First-principles data

Crystal & Space group & Method & Result \\
\hline
Nb-Pd compound Nb$_4$Pd & Fmmm & r²SCAN & density of states within about 0.4 eV of the Fermi energy 0.993 states/eV per atom \\
IrRh2Pt & I-4m2 & PBEsol & frequency of the lowest Γ-point optical mode (negative values denote imaginary frequencies) 149.3 cm-1 \\